Simulation summary

Calculations on cubic HfMnIr2 in Fm-3m with DFT (PBEsol) yield an atomic volume of 15.5 Å³ per atom.
With r2SCAN meta-GGA, we obtain for BaInGe in P3m1 a mean density of states in a window of roughly ±0.2 eV centred on EF of 0.413 states/eV per atom and an average vF of 5.812 10⁵ m/s.
Calculations on the (10-10) surface of NaLuO2 in R-3m (9.5 Å film) with HSE06 hybrid DFT yield a computed energy band gap of 1.51 eV.
Calculations on an atomically thin sheet of monoclinic MgCd2Cl6 in C2/m (1-layer slab) with HSEsol yield a computed energy band gap of 5.48 eV.
With r2SCAN meta-GGA, we obtain for a neutral vacant Mg site in trigonal MgCd3Se4 in P3m1 (32-site supercell) an average outward displacement of the defect's nearest neighbors of 0.154 Å and a largest host-atom relaxation distance of 0.314 Å.
Calculations on the (0001) surface of hexagonal Mg3BN3 in P63/m (slab thickness = 11.2 Å) with PBEsol+D3(BJ) yield an ionization potential of 4.85 eV.
With PET-OMat-S (machine-learned potential), we obtain for the (010) surface of Fe5PtPdNi3 in Amm2 (3.6 Å film) a surface energy of 2.20 J/m².
Calculations on orthorhombic LaAuZn2Si in Imm2 with r2SCAN meta-GGA yield a lattice constant a of 4.259 Å, a unit-cell parameter b of 4.290 Å, a c-axis lattice parameter of 10.59 Å, a volumetric mass density of 8.494 g cm⁻³, a mean distance to the closest neighbouring atom of 2.643 Å and a closest atom–atom distance of 2.432 Å.